We ran r2SCAN meta-GGA on brittle cleavage along a (100) sheet of O solutes occupying N lattice sites in TiN (Fm3̄m) (O coverage 2.79 nm⁻², i.e. 1 per 4 surface primitive cells, neutral supercell, 2.12 Å interplanar spacing at the cut, both fracture faces terminated by Ti and N) and found that its rigid separation energy (at a rigid opening of 0.25 Å) is 0.461 J/m², its rigid separation energy (at a rigid opening of 0.38 Å) is 0.855 J/m², its rigid separation energy (at a rigid opening of 0.45 Å) is 1.072 J/m², its rigid separation energy (at a rigid opening of 0.65 Å) is 1.649 J/m², its rigid separation energy (at a rigid opening of 0.9 Å) is 2.207 J/m² and its rigid separation energy (at a rigid opening of 1.4 Å) is 2.841 J/m².
When brittle cleavage along a (111) sheet of Os solutes occupying Rh lattice sites in Rh (Fm3̄m) (4.0 Os atoms/nm² (1 per 4 primitive surface cells), charge-neutral supercell, cleaved between atomic layers 2.19 Å apart) is calculated with r2SCAN meta-GGA (remark: r2SCAN probably overstates the clean faces' magnetism), the rigid separation energy (at a rigid opening of 0.25 Å) is 0.481 J/m², the rigid separation energy (at a rigid opening of 0.45 Å) is 1.189 J/m², the rigid separation energy (at a rigid opening of 0.65 Å) is 1.919 J/m², the rigid separation energy (at a rigid opening of 0.9 Å) is 2.719 J/m², the rigid separation energy (at a rigid opening of 1.4 Å) is 3.819 J/m² and the rigid separation energy (at a rigid opening of 2.2 Å) is 4.576 J/m².
We ran r2SCAN meta-GGA on brittle cleavage along a (111) sheet of Ge solutes occupying Ir lattice sites in Ir (Fm3̄m) (3.91 Ge atoms/nm² (1 per 4 primitive surface cells), charge-neutral supercell, cleaved between atomic layers 2.22 Å apart) and found that its rigid separation energy (at a rigid opening of 0.25 Å) is 0.492 J/m², its rigid separation energy (at a rigid opening of 0.45 Å) is 1.201 J/m², its rigid separation energy (at a rigid opening of 0.65 Å) is 1.909 J/m², its rigid separation energy (at a rigid opening of 0.9 Å) is 2.653 J/m², its rigid separation energy (at a rigid opening of 1.4 Å) is 3.618 J/m² and its rigid separation energy (at a rigid opening of 2.2 Å) is 4.244 J/m².
We ran r2SCAN meta-GGA on brittle cleavage along a (100) sheet of Zn solutes occupying Mo lattice sites in Mo (Im3̄m) (2.52 Zn atoms/nm² (1 per 4 primitive surface cells), charge-neutral supercell, cleaved between atomic layers 1.58 Å apart) (remark: r2SCAN probably overstates the clean faces' magnetism) and found that its rigid separation energy (rigidly separated, far apart) is 6.679 J/m².
We ran r2SCAN meta-GGA on cleavage on the (111) plane of GaAs (F-43m) (cut between atomic planes 2.46 Å apart, with Ga outermost on one side and As on the other) (remark: may depend on the slab's thickness) and found that its rigid separation energy (rigidly separated, far apart) is 2.703 J/m².
We ran r2SCAN meta-GGA on cleavage on the (100) plane of InP (F-43m) (cut between atomic planes 1.48 Å apart, with P outermost on one side and In on the other) and found that its rigid separation energy (at a rigid opening of 0.15 Å) is 0.061 J/m², its rigid separation energy (at a rigid opening of 0.3 Å) is 0.229 J/m², its rigid separation energy (at a rigid opening of 0.45 Å) is 0.481 J/m², its rigid separation energy (at a rigid opening of 0.6 Å) is 0.793 J/m², its rigid separation energy (at a rigid opening of 0.8 Å) is 1.259 J/m² and its rigid separation energy (at a rigid opening of 0.84 Å) is 1.355 J/m².
We ran r2SCAN meta-GGA on (100) cleavage of HfSi₂ (Cmcm) (C49 phase with c < a < b, cleaved so that one atomic plane's atoms go partly to each side, leaving 1 Hf and 1 Si per cell on top of one surface and 1 Hf and 3 Si per cell on the other) (remark: r2SCAN probably overstates the clean faces' magnetism; this cut was chosen for its relaxed work, and a flat one may break fewer bonds) and found that its rigid separation energy (at a rigid opening of 0.15 Å) is 0.119 J/m², its rigid separation energy (at a rigid opening of 0.3 Å) is 0.394 J/m², its rigid separation energy (at a rigid opening of 0.45 Å) is 0.759 J/m², its rigid separation energy (at a rigid opening of 0.6 Å) is 1.159 J/m², its rigid separation energy (at a rigid opening of 0.8 Å) is 1.683 J/m² and its rigid separation energy (at a rigid opening of 1.05 Å) is 2.271 J/m².
We ran r2SCAN meta-GGA on (100) cleavage of GeO₂ (P4₂/mnm) (rutile structure, cleaved between atomic layers 0.50 Å apart, both surfaces O-terminated) and found that its rigid separation energy (at a rigid opening of 1.4 Å) is 2.951 J/m², its rigid separation energy (at a rigid opening of 1.9 Å) is 3.300 J/m², its rigid separation energy (at a rigid opening of 2.6 Å) is 3.505 J/m², its rigid separation energy (at a rigid opening of 3.6 Å) is 3.591 J/m² and its rigid separation energy (rigidly separated, far apart) is 3.613 J/m².
We ran r2SCAN meta-GGA on (0001) cleavage of SiC (P6₃mc) (Si/C-terminated surface pair of 6H, formed by parting adjacent atomic layers originally 1.89 Å apart) and found that its rigid separation energy (at a rigid opening of 1.05 Å) is 4.971 J/m², its rigid separation energy (at a rigid opening of 1.4 Å) is 6.240 J/m², its rigid separation energy (at a rigid opening of 1.9 Å) is 6.991 J/m², its rigid separation energy (at a rigid opening of 2.6 Å) is 7.334 J/m² and its rigid separation energy (at a rigid opening of 3.6 Å) is 7.456 J/m².
When brittle cleavage along a (001) sheet of Hf solutes occupying Mo lattice sites in MoSi₂ (I4/mmm) (C11b structure, Hf sheet of 2.44 nm⁻² or 1 per 4 primitive surface cells, uncharged cell, fracture plane between atomic layers spaced 1.33 Å, Si outermost on each face) is calculated with r2SCAN meta-GGA, the rigid separation energy (at a rigid opening of 2.2 Å) is 4.410 J/m² and the rigid separation energy (rigidly separated, far apart) is 4.766 J/m².
When (101̄4) cleavage of AlN (P6₃mc) (wurtzite, cleavage between layers 0.38 Å apart, Al/Al terminations) is calculated with r2SCAN meta-GGA (remark: may depend on the slab's thickness), the rigid separation energy (rigidly separated, far apart) is 8.069 J/m².
We ran r2SCAN meta-GGA on (100) cleavage of BeSe (F4̄3m) (interlayer spacing 1.29 Å at the cut, Se termination on one face and Be on the other) (remark: may depend on the slab's thickness) and found that its rigid separation energy (rigidly separated, far apart) is 5.146 J/m².
We ran r2SCAN meta-GGA on cleavage fracture along a (101̄0) sheet of H_i defects in GaN (P6₃mc) (wurtzite-type, 1 H per planar primitive cell (6.04 at./nm²), electrically neutral cell, fracture through the 1.84 Å gap between atomic planes, Ga and N in the outermost layer of each face) and found that its rigid separation energy (rigidly separated, far apart) is 1.672 J/m².
We ran r2SCAN meta-GGA on (100) cleavage of SiO₂ (P4₂/mnm) (rutile structure, cleaved between atomic layers 0.47 Å apart, both surfaces O-terminated) and found that its rigid separation energy (at a rigid opening of 0.15 Å) is 0.234 J/m², its rigid separation energy (at a rigid opening of 0.3 Å) is 0.765 J/m², its rigid separation energy (at a rigid opening of 0.45 Å) is 1.406 J/m², its rigid separation energy (at a rigid opening of 0.6 Å) is 2.042 J/m², its rigid separation energy (at a rigid opening of 0.8 Å) is 2.778 J/m² and its rigid separation energy (at a rigid opening of 1.05 Å) is 3.461 J/m².
When brittle cleavage along a (100) sheet of Te solutes occupying Cu lattice sites in Cu (Fm3̄m) (3.92 Te atoms/nm² (1 per 4 primitive surface cells), charge-neutral supercell, cleaved between atomic layers 1.79 Å apart) is calculated with r2SCAN meta-GGA, the rigid separation energy (at a rigid opening of 2.2 Å) is 2.119 J/m² and the rigid separation energy (rigidly separated, far apart) is 2.373 J/m².
We ran r2SCAN meta-GGA on cleavage on the (100) plane of IrO2 (P42/mnm) (rutile-type structure, cut between atomic planes 0.53 Å apart, with O outermost on both sides) (remark: r2SCAN probably overstates the clean faces' magnetism) and found that its rigid separation energy (at a rigid opening of 0.15 Å) is 0.210 J/m², its rigid separation energy (at a rigid opening of 0.3 Å) is 0.704 J/m², its rigid separation energy (at a rigid opening of 0.45 Å) is 1.323 J/m², its rigid separation energy (at a rigid opening of 0.6 Å) is 1.964 J/m², its rigid separation energy (at a rigid opening of 0.8 Å) is 2.745 J/m² and its rigid separation energy (at a rigid opening of 1.05 Å) is 3.523 J/m².
When cleavage on the (10-11) plane of Co (P63/mmc) (cut between atomic planes 1.56 Å apart) is calculated with DFT (PBEsol), the rigid separation energy (at a rigid opening of 1.05 Å) is 3.298 J/m², the rigid separation energy (at a rigid opening of 1.4 Å) is 4.199 J/m², the rigid separation energy (at a rigid opening of 1.9 Å) is 5.007 J/m², the rigid separation energy (at a rigid opening of 2.6 Å) is 5.530 J/m², the rigid separation energy (at a rigid opening of 3.6 Å) is 5.744 J/m² and the rigid separation energy (rigidly separated, far apart) is 5.783 J/m².
When brittle cleavage along a (011̄2) sheet of Si solutes occupying Al lattice sites in Al₂O₃ (R3̄c) (corundum-type structure, 2.05 Si per nm² or 1 per 2 primitive cells of the plane, neutral cell, cut between atomic planes 1.35 Å apart, with O outermost on both sides) is calculated with r2SCAN meta-GGA, the rigid separation energy (at a rigid opening of 2.2 Å) is 4.371 J/m² and the rigid separation energy (rigidly separated, far apart) is 4.582 J/m².
We ran r2SCAN meta-GGA on (111) cleavage of CdSe (F4̄3m) (interlayer spacing 2.65 Å at the cut, Cd termination on one face and Se on the other) and found that its rigid separation energy (at a rigid opening of 0.15 Å) is 0.047 J/m², its rigid separation energy (at a rigid opening of 0.3 Å) is 0.158 J/m², its rigid separation energy (at a rigid opening of 0.45 Å) is 0.301 J/m², its rigid separation energy (at a rigid opening of 0.6 Å) is 0.457 J/m², its rigid separation energy (at a rigid opening of 0.8 Å) is 0.665 J/m² and its rigid separation energy (at a rigid opening of 1.05 Å) is 0.906 J/m².